Computed values

1. elementary step cyclo[C(CH(CH2)2)CCHC(CH3)(O)CCH]* + O* -> cyclo[C(CH(CH)(CH2))CCHC(CH3)(O)CCH]* + OH* on the Ru(10-15) surface: r2SCAN+rVV10//rev-vdW-DF2 (remark: the same calculation in rev-vdW-DF2 missed its lab check) ETS − EIS, with the reactants adsorbed separately as the initial state 1.72 eV
2. H2O* + F* → HF* + OH* on Ir(111) (13.6 F/nm² precoverage), in-plane cell area 1.03 nm²: r2SCAN+rVV10//rev-vdW-DF2 (remark: the same calculation in rev-vdW-DF2 missed its lab check on clean surfaces' barriers; the barrier may be too low, as DFT didn't follow the whole path) ETS − EIS, with the reactants adsorbed separately as the initial state 0.66 eV
3. surface reaction C2H5(ads) + O(ads) → CH3CH(ads) + OH(ads) on Mo(321): RPBE//rev-vdW-DF2 ETS − EIS, with the reactants adsorbed separately as the initial state 1.55 eV
4. surface reaction CHCHCHO(ads) + O(ads) → CHCHCO(ads) + OH(ads) on Cu(111): rev-vdW-DF2 (remark: this method missed its lab check) ETS − EIS, with the reactants adsorbed separately as the initial state 1.19 eV
5. cyclo[CCH(O)CH2CH2CCHCH2CH]_ad + O_ad → cyclo[CCH(O)CH2CH2CCHCHCH]_ad + OH_ad on the (111) surface of Rh: RPBE//rev-vdW-DF2 ETS − EIS, with the reactants adsorbed separately as the initial state 1.47 eV